Simulation summary

Within scalar-relativistic ωB97M-V, the Rb + Ba system (two neutral atoms in free space) (lowest-energy electronic solution found, vs. two non-interacting atoms) (remark: not checked against measurements) is found to have an interatomic potential at 3.75 Å of 0.169 eV and an interatomic potential at 4 Å of -0.008 eV.
the P + La system (two neutral atoms in free space) (lowest-energy electronic solution found, vs. two non-interacting atoms) was studied in scalar-relativistic r2SCAN (remark: not checked against measurements; r2SCAN's free La atom has a configuration that isn't the lowest in CCSD(T)), where its interatomic potential at 1 Å equals 154.3 eV, its interatomic potential at 1.1 Å equals 105.1 eV, its interatomic potential at 1.2 Å equals 70.60 eV, its interatomic potential at 1.3 Å equals 46.37 eV, its interatomic potential at 1.4 Å equals 29.60 eV and its interatomic potential at 1.5 Å equals 18.30 eV.
Within scalar-relativistic Hartree-Fock, the Zr + Hg system (two neutral atoms in free space) (lowest-energy electronic solution found, vs. two non-interacting atoms) (remark: not checked against measurements) is found to have an interatomic potential at 1.4 Å of 52.26 eV, an interatomic potential at 1.5 Å of 36.25 eV, an interatomic potential at 1.6 Å of 25.49 eV, an interatomic potential at 1.8 Å of 12.90 eV, an interatomic potential at 2 Å of 6.540 eV and an interatomic potential at 2.2 Å of 3.236 eV.
Within scalar-relativistic ωB97M-V, the Rh + Pt system (two neutral atoms in free space) (lowest-energy electronic solution found, vs. two non-interacting atoms) (remark: not checked against measurements) is found to have an interatomic potential at 0.9 Å of 420.1 eV and an interatomic potential at 1 Å of 253.6 eV.
Within scalar-relativistic ωB97M-V, the He + Lu system (two neutral atoms in free space) (lowest-energy electronic solution found, vs. two non-interacting atoms) (remark: not checked against measurements) is found to have an interatomic potential at 2.4 Å of 0.271 eV, an interatomic potential at 2.6 Å of 0.188 eV, an interatomic potential at 2.8 Å of 0.126 eV, an interatomic potential at 3 Å of 0.081 eV and an interatomic potential at 3.25 Å of 0.043 eV.
Within scalar-relativistic MP2, an isolated pair of neutral K and Cr atoms (lowest electronic state found, relative to the separate atoms) (remark: not checked against measurements) is found to have an interatomic potential at 0.2 Å of 8743.7 eV, an interatomic potential at 0.25 Å of 5499.9 eV, an interatomic potential at 0.3 Å of 3604.9 eV, an interatomic potential at 0.35 Å of 2441.8 eV, an interatomic potential at 0.4 Å of 1700.4 eV and an interatomic potential at 0.45 Å of 1223.7 eV.
the Be + As system (two neutral atoms in free space) (lowest-energy electronic solution found, vs. two non-interacting atoms) was studied in scalar-relativistic CCSD(T) (remark: not checked against measurements), where its interatomic potential at 1.4 Å equals 5.397 eV, its interatomic potential at 1.5 Å equals 2.899 eV, its interatomic potential at 1.6 Å equals 1.255 eV, its interatomic potential at 1.8 Å equals -0.291 eV and its interatomic potential at 2 Å equals -0.747 eV.
the Ni + Cs system (two neutral atoms in free space) (lowest-energy electronic solution found, vs. two non-interacting atoms) was studied in scalar-relativistic Hartree-Fock (remark: not checked against measurements), where its interatomic potential at 0.3 Å equals 9321.0 eV, its interatomic potential at 0.35 Å equals 6266.4 eV, its interatomic potential at 0.4 Å equals 4405.8 eV, its interatomic potential at 0.45 Å equals 3117.6 eV, its interatomic potential at 0.5 Å equals 2224.2 eV and its interatomic potential at 0.6 Å equals 1217.2 eV.